Within r²SCAN, an added Be atom in hafnium nitride (HfN) (Fm-3m, No. 225) (N-site kick-out, with the displaced N kept in the cell) is found to have a partial charge on beryllium from Bader analysis of -0.40 e, a local magnetic moment on Be of 0 μB, a relaxation volume of 16.1 Å^3 and a minimum Be-N distance of 1.55 Å.
Within r²SCAN, beryllium diffusing by the vacancy mechanism in niobium silicide (NbSi2) (P6222, No. 180) (substituting for Si, as a complex with a vacant Si site) is found to have a QB(Be, TS) from Bader charge analysis of 0.86 e, a transition-state beryllium magnetic moment of 0 μB, a relaxation volume at the saddle point of -0.7 Å^3, a minimum Be-Si distance at the transition state of 2.25 Å and a minimum Be-Nb distance at the transition state of 2.51 Å.